Mn replacing Sc at the Σ3 (112) symmetric tilt boundary about [1-10] in Cu3Au-type Al3Sc, one solute atom per 1.64 nm² by DFT-PBEsol (remark: not checked against measurements; the cut leaves faces that lie above the crystal's plain ones) => change in Griffith work of interfacial separation per solute atom (Rice-Wang, negative if embrittling), solute kept at the site where cleavage finds it 0.18 eV